- Ti5Al2C3(0001) (R-3m)/SnSe(100) (Pnma) interface: r2SCAN+rVV10 shortest interatomic distance across the interface 2.51 Å, interface dipole 0.609 eV
- TaTe4(100) (P4/mcc)/SrZnO2(101) (Pnma) interface: r2SCAN+rVV10 shortest interatomic distance across the interface 2.79 Å, interface dipole 0.564 eV
- La2O2S(0001) (P-3m1)/CaSe(100) (Fm-3m): r2SCAN+rVV10 with HSE06 band edges VBM of La2O2S relative to CaSe -1.24 eV, CBM of La2O2S relative to CaSe 0.00114 eV
- Sn3Sc on amorphous Al2O3: r²SCAN (remark: a learned potential made the glass; this method failed a lab check: effective work function on HfO₂) EWF 3.87 eV
- Al(100) (Fm-3m)/ZnCr2O4(100) (Fd-3m) interface: r2SCAN+rVV10 shortest interatomic distance across the interface 1.72 Å, interface dipole -0.625 eV
- PbTiO3(100) (P4mm)/Cu2S(101) (P43212): r2SCAN+rVV10 with HSE06 band edges VBM of PbTiO3 relative to Cu2S -1.75 eV, CBM of PbTiO3 relative to Cu2S -0.208 eV
- LaScO3–Ba0.5Pb0.5SnO3 heterointerface, strained to Ba0.5Pb0.5SnO3 (001): a dielectric-dependent hybrid + SOC (remark: this method failed a lab check: barrier for electrons) CBM of Ba0.5Pb0.5SnO3 relative to LaScO3 -3.07 eV
- Im-3m K(100) on C2221 Y3TaO7(010), fit 2: r2SCAN+rVV10 shortest interatomic distance across the interface 2.59 Å, interface dipole 0.0171 eV